Calculated properties

formula & space group & system & functional & remark & result \\
\hline
SrCuBi & P-6m2, #187 & - & r²SCAN & - & cell length a 4.579 Å; lattice constant c 4.638 Å \\
Sr2Cu2ZrSe5 & C2/m, #12 & neutral copper vacancy, 30 atoms per supercell & PBEsol & - & calculated E_LUMO − E_HOMO 0.000 eV \\
LuH2O2Cl & Pnma & N substituting for O (site 1 of 2), 1 in 16 & HSE06 & doubtful: the result may have an error that comes from the set-up or the analysis & maximum atom-resolved spin moment 0.270 μB \\
BaPd2Al5(010) slab & Immm, #71 & 18.3 Å thin film & HISS & - & DOS within ~0.2 eV of EF 0.300 states/eV per atom \\
Fr2TlRhF6(110) slab & Fm-3m, #225 & 9.8 Å thin film & r²SCAN & - & IP 5.0 eV \\
Nb4AuSiC2 & P-6m2 & neutral Si vacancy, 32-atom cell & PBEsol & - & DOS within ~0.4 eV of EF 0.469 states/eV per atom \\
SrPtZn(010) slab & Pnma, #62 & 6.7 Å thin film & r²SCAN+SOC & - & calculated band gap 0.0 eV \\
Pb7S5SeTe & Imm2, #44 & neutral sulfur vacancy (site 3 of 5), 28-atom supercell, elemental reference states & SOGGA & doubtful: it includes the strain energy of another functional's geometry & E_form 2.1 eV \\
InGeTe3 & P-31m, #162 & - & LDA & doubtful: the gap is so narrow that the bands may be inverted & conduction-band effective mass 0.07 m_0 \\
NpOS(100) slab & P4/nmm, #129 & 5.6 Å thin film & PBEsol & - & mean NN distance 2.363 Å; z_max − z_min of the slab's atomic positions 5.092 Å; closest atom–atom distance 2.096 Å \\
Cd2SSe & Pmm2, #25 & tellurium replacing sulfur (site 2 of 2), 1 out of 6 & HSE06 & - & calculated largest gap near EF 1.633 eV; calculated E_LUMO − E_HOMO 1.633 eV \\
lanthanum yttriate (LaYO3) & R-3, #148 & (0001) slab, 10.2 Å thin film & MACE-MPA-0 (machine-learned potential) & - & surface energy 1.0 J/m2 \\
Ga2AlN2P & P3m1, #156 & tin replacing gallium (next to 4 N), 1 out of 8 & PBEsol & - & substitution energy 2.0 eV \\
YLuCu2C2 & Fmmm, #69 & - & optPBE-vdW & doubtful: it includes the strain energy of another functional's geometry & ΔHf -0.3 eV/atom \\
Cu8Al & I4/mmm, #139 & - & PET-OMat-S (machine-learned potential) & - & C44 76.88 GPa; isotropic Poisson ratio (VRH) 0.339; aggregate compressional wave velocity VP 4.980 km/s; S-wave velocity of the polycrystalline material 2.458 km/s; Debye temperature from elastic wave velocities 358.2 K \\
MnPdS2(11-20) slab & R-3m, #166 & 6.2 Å thin film & vdW-DF2 & - & calculated band gap 0.0 eV \\
Cd4HgO5(100) slab & C2/m, #12 & 14.4 Å thin film & r²SCAN+D3(BJ) & - & electron affinity (EA) 4.7 eV \\
Sr2Pd & - & (001) film, about 10 Å thick, with Ca for the outermost Sr & PBEsol & - & work function Φ 2.6 eV \\
Y3Ru3Zn8 & C2/m, #12 & neutral ruthenium interstitial, 28 atoms per supercell & r²SCAN & doubtful: a label or description may not fit the structure that was computed & maximum host-atom displacement 2.924 Å \\
Co2ZnSn4(10-11) slab & R-3m, #166 & 3.6 Å thin film & HSE06 & - & calculated band gap 0.0 eV \\
NiAg3Cu2Al8 & Pm & - & LDA & doubtful: it includes the strain energy of another functional's geometry & alloy formation enthalpy from the R3m parent compounds Ag2CuAl4 and Ni2CuAl4 15.10 meV per atom \\
LaRh2Si2(100) slab & I4/mmm, #139 & 8.2 Å thin film & N12 & - & DOS within ~0.2 eV of EF 0.507 states/eV per atom \\
NiVO4 & Imma & W substituting for V, 1 in 6 & M08-HX & doubtful & calculated largest gap near EF 2.171 eV; calculated E_LUMO − E_HOMO 2.171 eV \\
BaCdOS & P6_3mc, #186 & - & HLE16 & - & conduction-band effective mass 0.40 m_0 \\
SrNi4P2 & Cmmm, #65 & - & r²SCAN & - & average volume per atom 15 Å³ per atom \\
SrYAuSe3 & - & (010)-oriented film, approximately 8 Å thick, indexed in the ordered unit cell, with Te on the outermost Se sites & LDA & - & calculated band gap 1.1 eV \\
wurtzite ZnS & P63mc & neutral Zn vacancy, 36-atom cell, S-rich & r²SCAN & - & E_form 2.6 eV \\
Ta4W5(10-10) slab & P-3m1, #164 & 7.8 Å thin film & r²SCAN & - & work function Φ 4.1 eV \\
Ca2CoWO6 & P2_1/c, #14 & neutral oxygen vacancy (site 1 of 3), 40 atoms per supercell & PBEsol & - & total spin moment ms of the cell 10 μB; maximum atom-resolved spin moment 2.366 μB \\
trigonal BaSi2 & P-3m1 & Ta substituting for Ba, 16.7% Ta & MS0 & - & DOS within ~0.4 eV of EF 0.359 states/eV per atom \\
YPt2Ge & Pnma, #62 & aluminum replacing germanium, 1 out of 8 & PBEsol & - & DOS within ~0.4 eV of EF 0.364 states/eV per atom \\
SrCu2O2 & I4_1/amd, #141 & cadmium replacing copper, dopant: Cd, 25% & r²SCAN & doubtful & ⟨dNN⟩ (dopant site, 2-fold coordination) 2.294 Å \\